Calculated properties

crystal	space group	method	remark	net spin moment [μB per atom]
Y₂Si₃	Imm2	r2SCAN	-	0.00
SnRuMn	C2/m	r2SCAN	the magnetic order is undecided	0.74
Ga₂Mg₂Te₂Se₃	P3̄m1	rev-vdW-DF2	-	0.00
SnAu₂Na₂	C2/c	r2SCAN	-	0.00
SnCo₆Sc₁₂	Im3̄	r2SCAN	-	0.02
Y₂CSe	R3̄m	r2SCAN	-	0.00
Ti₆SiN₄	Cmcm	r2SCAN	-	0.00
Si₂BAs	R3m	r2SCAN	-	0.00
NiCs₂O₂	I4/mmm	r²SCAN+U	-	0.00
NbCrRa₂O₆	P6₃/mmc	r²SCAN+U	-	0.00
InGeS	R-3m	vdW-DF3-opt2	-	0.00
Mg₂Ge₂AsP₃	C2	r²SCAN+rVV10	-	0.00